Simulation summary

formula, space group, functional, remark, energy of formation [eV/atom]
HfZrBr8, P2, PET-MAD-S 1.6+D3(BJ) (machine-learned potential), -, -1.81
SrBiS2F, P4/nmm, vdW-DF, doubtful: it includes the strain energy of another functional's geometry, -1.99